Computed values

VTiRb2Cl6 (P-3m1) by r²SCAN+U+rVV10 -> ρ 3.08 g cm⁻³, formation energy ΔEcp relative to the most competing phases 13 meV atom⁻¹
NaCuV2Cl6 (R3) by r²SCAN+U -> maximum on-site magnetic moment 2.48 Bohr magnetons, net magnetization 0.00 T, energy of the lowest non-ferromagnetic order relative to the ferromagnetic state -8 meV per magnetic atom
NiCuS4 (P21/c) by DFT (PBE) -> net spin moment 0.00 μB per atom
CsCl-type HgNd by DFT (r2SCAN) (remark: 4f moments left out) -> net spin moment 0.24 μB per atom
ZrCu2Cl6 (P-3) by DFT (r2SCAN) -> E_f -1.42 eV per atom
VNaP2S6 (P2/c) by DFT (r2SCAN) -> E_f -0.72 eV per atom
Li2CrMn3As3 (C2/m) by DFT (r2SCAN) -> net spin moment 0.00 μB per atom
NaGeAsO5 (Pbam) by DFT (r2SCAN) -> computed minimum direct energy gap 2.30 eV
Mn2Y3K2Te8 (P-3m1) by DFT (PBE) -> ρ 4.53 g cm⁻³, E_coh 3.72 eV per atom, N(EF) 0.38 per eV per atom
As4Se2S3 (P21/m) by r²SCAN+rVV10 -> volume per atom 26.3 Å^3/atom
FeOCl-type titanium nitride bromide by r²SCAN+rVV10 -> net spin moment 0.00 μB per atom
Mn2CaP2 (P-3m1), double counting: following, kelvin: 600 by PBEsol+DMFT at 600 K, paramagnetic -> PM-phase electronic gap within DMFT 0.9 eV, DMFT long-time local moment along one axis in the paramagnetic state, maximum over sites 4.5 Bohr magnetons, largest instantaneous local magnetic moment along one axis from DMFT 4.55 Bohr magnetons
Mn2LiKO4 (P21/m) by r²SCAN+U+rVV10 -> net spin moment 0.00 μB per atom
Zn3Lu (Cmcm) by DFT (r2SCAN) -> bulk modulus 86 GPa
NaLaOs4P4 (P4/mmm) by r²SCAN+rVV10 -> volume per atom 16.7 Å^3/atom
Ba2Ir4B (Imm2), no spin by DFT (r2SCAN) -> volume per atom 20.3 Å^3/atom
rock-salt lanthanum monophosphide by HSEsol -> computed bandgap energy 0.00 eV
SnRhZr (P-62m) by DFT (r2SCAN) -> E_f -0.82 eV per atom
BiRaO2I (Cmcm) by r²SCAN+rVV10 -> volume per atom 26.2 Å^3/atom
Hg9Te7 (P3m1) by DFT (r2SCAN) -> net spin moment 0.00 μB per atom
SrCo2S2 (I4/mmm), no spin by DFT (r2SCAN) -> E_f -0.77 eV per atom
gamma-sodium ferrite by r²SCAN with spin-orbit coupling in second variation -> magnetocrystalline anisotropy constant K (r2SCAN) 0.00 MJ/m³, magnetocrystalline anisotropy energy per magnetic atom (r2SCAN) 0.000 meV, orbital moment mL of the most magnetic atom calculated with r²SCAN 0.012 Bohr magnetons
CuYbSb (P63/mmc) by DFT (r2SCAN) -> net spin moment 0.00 μB per atom
RhTe6Cl3 (R-3c) by r²SCAN+rVV10 -> computed bandgap energy 0.21 eV
La2Ca2O5 (Cmcm) by hybrid DFT (HSE06) -> computed minimum direct energy gap 4.27 eV
MnZrP (Pnma) by DFT (PBE) -> ρ 6.70 g cm⁻³, formation energy ΔEcp relative to the most competing phases -80 meV atom⁻¹, E_coh 5.58 eV per atom, N(EF) 0.35 per eV per atom
FeNa2TeO6 (R3) by r²SCAN+U -> ρ 4.41 g cm⁻³, formation energy ΔEcp relative to the most competing phases 16 meV atom⁻¹
WZn2HgN4 (Pmn21) by hybrid DFT (HSE06) -> computed bandgap energy 2.26 eV
Fe2Co3GeO8 (R3m) by r²SCAN+U -> maximum on-site magnetic moment 3.92 Bohr magnetons, net magnetization 0.72 T, energy of the lowest non-ferromagnetic order relative to the ferromagnetic state -129 meV per magnetic atom
Mn3Co5Al2 (I4/m) by DFT (r2SCAN) -> net spin moment 1.20 μB per atom
MoHf4As3 (I4/mcm) by DFT (r2SCAN) -> bulk modulus 161 GPa
KTaF6 (Cmcm) by DFT (PBE) -> ρ 2.52 g cm⁻³, formation energy ΔEcp relative to the most competing phases 12 meV atom⁻¹, E_coh 5.27 eV per atom